Computed values

GGA-PBEsol run on TeO3 [R-3c], biaxially strained by -2% in the (0001) plane (remark: without LO-TO splitting) finished: highest optical phonon frequency at Γ = 801 cm-1
r²SCAN run on Tl4H3F [I4/mmm] finished: ΔE_f = -0.10 eV/atom
SevenNet-l3i5 (machine-learned potential) run on Zn8Al [I4/mmm] (remark: without LO-TO splitting) finished: highest optical phonon frequency at Γ = 215 cm-1
r²SCAN run on Ba2AgAuO4 [C2/m], shear strain of +2.25% between the [100] and [001] directions finished: strain energy per atom = 0.981 meV/atom, shear stress τ = 0.778 GPa
vdW-DF2 run on TiMo3 [P4/mmm] finished: density of states within about 0.2 eV of the Fermi energy = 0.891 states/eV per atom, avg. Fermi velocity v_F = 5.031 10⁵ m/s
GGA-PBEsol run on Zn2RhCu [P4mm] finished: calculated VBM–CBM gap = 0.00 eV
PET-OMat-S (machine-learned potential) run on Al2In2PAsSb2 [Fmm2], +1% uniaxial strain along [100] finished: volume = 28.9 Å^3/atom
WC run on chalcopyrite MgSiN2 [I-42d], at 20 GPa finished: volume = 9.6 Å^3/atom
r²SCAN run on ZnMg4Se2Te3 [I-4m2] finished: ΔE_f = -1.10 eV/atom
r2SCAN+D3(BJ) run on Cu2CdSnTe4 [I-42m] finished: volume = 29.7 Å^3/atom
r2SCAN+SOC run on SrAgZn2Ga [Imm2] finished: ΔE_f = -0.29 eV/atom
GGA-PBEsol run on FeN2 [Pnnm] (remark: without LO-TO splitting) finished: highest optical phonon frequency at Γ = 1061 cm-1
r2SCAN-L run on TiNb3C2N2 [I4/mmm] finished: density of states within about 0.2 eV of the Fermi energy = 0.418 states/eV per atom
MACE-MPA-0 (machine-learned potential) run on Sc2GeSe [P6_3/mmc] finished: ΔE_f = -1.24 eV/atom
GGA-PBEsol run on MgZnS2 [P3m1], under uniaxial strain of +3% in the [1-100] direction, other dimensions fixed finished: strain energy per atom = 5.697 meV/atom, uniaxial stress σ (positive in tension) = 2.874 GPa
PET-OMat-S+D3(BJ) (machine-learned potential) run on Bi4SOSe2Cl4 [Cm], under uniaxial strain of +4.5% in the [001] direction, other dimensions fixed (remark: doubtful: it relaxed to a cell whose proportions differ from the given one's by over 8%) finished: strain energy per atom = 6.712 meV/atom, uniaxial stress σ (positive in tension) = 1.482 GPa
r²SCAN run on Sn3HgPb2S6 [P-31m] finished: crystal density = 6.461 g/cc, mean nearest-neighbour distance = 2.898 Å, unit-cell edge length a = 6.923 Å, lattice parameter c = 7.204 Å, mean bond length at the Hg site for 12-fold coordination = 3.396 Å, mean bond length at the Pb site for 12-fold coordination = 3.419 Å
r2SCAN+rVV10 run on IrSb2 [Fm-3m] finished: volume = 22.2 Å^3/atom
MACE-MPA-0 (machine-learned potential) run on MgHf3O4 [Pm-3m] finished: v_L (polycrystal) = 5.757 km/s, transverse elastic wave velocity in the polycrystal = 1.935 km/s, θ_D from elastic constants = 292.9 K
PET-MAD-S 1.6 (machine-learned potential) run on Zn2C [P-3m1] finished: volume = 13.0 Å^3/atom
r²SCAN run on β-Ga2O3 [C2/m], biaxially strained by +1% in the (001) plane finished: unit-cell edge length a = 12.38 Å, cell parameter along the b axis = 3.069 Å, lattice parameter c = 5.777 Å, crystal density = 5.845 g/cc, mean nearest-neighbour distance = 1.867 Å, smallest first-neighbour distance of oxygen = 1.835 Å [observed: Ga2O3 (C2/m): a = 4.982, c = 13.433 Å (298 K, on the paper's own axes); unstrained Ga2O3 (beta, C2/m): density = 5.88 g/cm³]
GGA-PBEsol run on Zr6Cr3Ir2Pt [Cmmm] (remark: doubtful: it relaxed to a cell whose proportions differ from the given one's by over 8%) finished: ΔE_f = -0.39 eV/atom
GGA-PBEsol run on WFe2 [Fd-3m] finished: ΔE_f = -0.07 eV/atom
HSE run on Sr2MnO3 [Immm] finished: lowest Γ-point phonon frequency excluding acoustic modes (imaginary reported as negative) = 120.9 cm-1